First-principles data

[DD-PBE0 on HSE06 geometries] MgO in Fm-3m, Co on Mg's site, charge 0, spin 3/2, about D2h symmetry, nucleus: Mg with 6 O at 2.09 to 2.10 Å, 4.21 Å from the atom with the most spin, mean of 6 alike: ²⁵Mg nuclear quadrupole coupling constant = -0.31 MHz, atomic spin population (Voronoi partitioning) = 0.003 electrons